Computed values

We ran DFT (r2SCAN) on YCrO4 (I41/a) (remark: the magnetic order is undecided) and found that its maximum local magnetic moment is 0.78 μ_B, its magnetic polarization J is 0.17 T and its E(lowest non-FM order) − E(FM) is 1 meV per magnetic atom. We ran DFT (r2SCAN) on Ni2SeS (P-6m2) and found that its maximum local magnetic moment is 1.18 μ_B, its magnetic polarization J is 0.00 T and its E(lowest non-FM order) − E(FM) is -230 meV per magnetic atom.